Computed values

We ran PBEsol + Boltzmann transport with a constant relaxation time on Nb2GaC MAX phase in P63/mmc (r2SCAN structure) (remark: the same calculation in r2SCAN missed its lab check on Hall coefficients for a constant mean free path; a component's sign depends on the scattering that is assumed; so anisotropic that a polycrystal's value can lie far from the mean) and found that its ordinary weak-field Hall coefficient at 295 K (negative if electron-like) (field along a) is -3.89 ×10⁻¹⁰ m³/C, its ordinary weak-field Hall coefficient at 295 K (negative if electron-like) (field along c) is -0.055 ×10⁻¹⁰ m³/C and its ordinary weak-field Hall coefficient at 295 K (negative if electron-like) (averaged over directions) is -2.61 ×10⁻¹⁰ m³/C.
We ran optB88-vdW//rev-vdW-DF2 on the reaction SiCH3* → CH3* + Si* on Si-terminated CoSi2(111) precovered with 16.1 Si per nm² (1.12 nm² cell) (remark: not checked against measurements) and found that its reaction energy (each species adsorbed separately) is -0.29 eV.
When adsorbed SiIOCH3 on Si-terminated NbSi2(10-12) is calculated with rev-vdW-DF2 (remark: the surface itself rearranges; some starts fell apart, so it may be short-lived), the Si-I bond length within the adsorbate is 2.51 Å.
When gaseous GaF(OH) (name: fluoro(hydroxo)gallium) is calculated with binary-encounter-Bethe (BEB) theory on Hartree-Fock orbitals with an ωB97M-V threshold (remark: not checked against measurements), the peak total electron-impact ionization cross section is 5.42 Å² and the electron energy at the peak of the ionization cross section is 102 eV.